Simulation summary

Formula	Space group	Functional	Cohesive energy [eV per atom]
Cu2 Y1	Imma, no. 74	r2SCAN	4.22
cementite (iron carbide)	Pnma, no. 62	r2SCAN+rVV10	5.48